Formula, Symmetry, Method, Result
ZnMnIn₄S₈, "Cm, #8", r²SCAN+rVV10, mean Bader basin volume (Zn) 13.4 Å³; mean Bader basin volume (Mn) 11.7 Å³; mean Bader basin volume (In) 17.7 Å³; mean Bader basin volume (S) 28.4 Å³
Nb₂NiSe₄S₂, "C2/m, #12", r²SCAN+rVV10, permittivity at 633 nm (ε1) 10; permittivity at 633 nm (ε2) 9.6
Pb₂Hg₄O(NO₃)₆, "Fd3̄m, #227", DFT (r2SCAN), computed least direct gap 2.51 eV; computed band gap with spin-orbit coupling 2.46 eV
C₁₀H₁₁N₃O, "Cc, #9", r²SCAN+rVV10, mean electron effective mass 6.30 m_e
Na₂MnBr₂Cl₂, "Cmmm, #65", r²SCAN+U+rVV10, energy above hull 1 meV/atom; density 3.14 g/cm³
Dy₄Te₃S₄, "C2/m, #12", r²SCAN+rVV10, elastic constant (C11) 106 GPa; elastic constant (C12) 39.3 GPa; elastic constant (C13) 38.9 GPa; elastic constant (C22) 92.7 GPa; elastic constant (C23) 37.5 GPa; elastic constant (C33) 98.8 GPa
ScZr₂InN, "P4/mmm, #123", DFT (r2SCAN), elastic constant (C11) 190 GPa; elastic constant (C12) 156 GPa; elastic constant (C13) 78.8 GPa; elastic constant (C33) 221 GPa; elastic constant (C44) 81.3 GPa; elastic constant (C66) 10.0 GPa
HfNb₄In, "Cmmm, #65", DFT (r2SCAN), formation energy 0.00 eV/atom
BaPtO₂, "Cmcm, #63", r²SCAN shifted to the HSE06 gap, refractive index at long wavelengths 2.28; electronic permittivity 5.19; refractive index at 589 nm 2.48; birefringence at long wavelengths 0.397; birefringence at 589 nm 0.730; onset of direct absorption at 1 per μm 1.89 eV
YCuAl₂, "Cmcm, #63", DFT (r2SCAN), wavelength (dip in reflectance) 600 nm; reflectance (dip in reflectance) 42 %
red-phase NaCoPO₄, -, r²SCAN+U, energy above hull 0.0 meV/atom; density 3.71 g/cm³
Ca₃NiPd₆Pt₂, "R3̄m, #166", DFT (r2SCAN), states at the Fermi level per eV per atom of its element (Ca 3d) 0.11; states at the Fermi level per eV per atom of its element (Ni 3d) 0.69; states at the Fermi level per eV per atom of its element (Pd 4d) 0.63; states at the Fermi level per eV per atom of its element (Pt 5d) 0.92